compound & symmetry & system & method & electron effective mass [electron masses] & measured \\
\hline
Ga$_{2}$BSbAs$_{2}$ & P3m1, #156 & - & r²SCAN & 0.20 & - \\
barium calcium tungsten oxide (BaCaW$_{2}$O$_{8}$) & I$\bar{4}$, #82 & at 10 GPa & r²SCAN & 2.15 & - \\
sodium scandium zirconium oxide (NaScZr$_{2}$O$_{6}$) & Amm2, #38 & - & PBE & 0.59 & - \\
MgSiO3 & R3c & - & PBE & 0.43 & - \\
cubic perovskite barium metatitanate & - & - & r²SCAN & 0.61 & BaTiO3 (P4mm): electron mass 6.5 m_e \\
CuBiNF & P3m1 & - & r²SCAN & 0.75 & - \\
4H-SiC & P63mc & +1.6% biaxial strain in the (11-20) plane & PBE+rVV10L & 0.35 & unstrained SiC (4H, P63mc): electron mass 0.36 m_e (conductivity) \\
gallium aluminum nitride (Ga$_{2}$AlN$_{3}$) & Imm2, #44 & - & r²SCAN & 0.23 & - \\